1. Y3Pd2Si3 in Cmcm, isolated In solute atom: r²SCAN (remark: it replaces Si) solution enthalpy at the solid solubility limit 0.48 eV, misfit volume ΔV 10.4 Å³ per solute atom
2. InSbS3 in Pnma, Mg atom occupying an In lattice site (Mg_In), in the growth that favours it most: r2SCAN+rVV10 with HSE06 band edges (remark: further charges may be stable) defect formation energy at the valence band maximum (q = +3) -0.90 eV, defect formation energy at the valence band maximum (q = +1) 0.40 eV, defect formation energy at the valence band maximum (q = -1) 1.46 eV
3. (100) V6PtGa surface in Pm-3, V2Ga-terminated, with V beneath and, on the other side, V-terminated, with V2Pt beneath: r²SCAN mean surface excess energy per unit area 2.45 J/m2, average isotropic surface stress (positive = tensile) 2.0 N/m
4. (10-1) ammonium metaarsenite surface in P2_1/c, HAs-terminated, with HO2 beneath, from the bulk band edges: HSE06 electron affinity (EA) 0.85 eV